Q: What does Boltzmann equation in r2SCAN+U, with Mn's mass set to 12 give for rhombohedral Mn2CrSbO6 (space group R3) (temperature: 300, mass of: Mn, mass: 12.0)?
A: The mean width of the phonons, as a share of their frequency, at 300 K by the Boltzmann equation in r2SCAN+U, with one element's mass changed is 1.21 %, the share of the lattice thermal conductivity that is tunnelling between modes at 300 K by the Boltzmann equation in r2SCAN+U, with one element's mass changed is 2.33 %, the share of the heat-carrying phonons' scattering that is by four-phonon collisions at 300 K by the Boltzmann equation in r2SCAN+U, with one element's mass changed is 7.3 % and the free path beyond which half of the heat is carried at 300 K by the Boltzmann equation in r2SCAN+U, with one element's mass changed is 84.5 nm.

Q: What does Boltzmann equation in r2SCAN+U, with Cu's mass set to 300 give for rhombohedral Cu11Mn13O32 (space group R3) (temperature: 300, grain: 50, mass of: Cu, mass: 300.0)?
A: The mean width of the phonons, as a share of their frequency, at 300 K by the Boltzmann equation in r2SCAN+U, with one element's mass changed is 2.71 %, the share of the lattice thermal conductivity that is tunnelling between modes at 300 K by the Boltzmann equation in r2SCAN+U, with one element's mass changed is 29.08 %, the share of the heat-carrying phonons' scattering that is by four-phonon collisions at 300 K by the Boltzmann equation in r2SCAN+U, with one element's mass changed is 10.4 % and the free path beyond which half of the heat is carried at 300 K by the Boltzmann equation in r2SCAN+U, with one element's mass changed is 51.2 nm.

Task: estimate the Boltzmann equation in r2SCAN+U, with Ni's mass set to 24.3 result for nickel(II) orthosilicate spinel (temperature: 300, mass of: Ni, mass: 24.3).
Answer: mean width of the phonons, as a share of their frequency, at 300 K by the Boltzmann equation in r2SCAN+U, with one element's mass changed 0.74 %, share of the lattice thermal conductivity that is tunnelling between modes at 300 K by the Boltzmann equation in r2SCAN+U, with one element's mass changed 2.73 %, share of the heat-carrying phonons' scattering that is by four-phonon collisions at 300 K by the Boltzmann equation in r2SCAN+U, with one element's mass changed 3.4 % and free path beyond which half of the heat is carried at 300 K by the Boltzmann equation in r2SCAN+U, with one element's mass changed 48.1 nm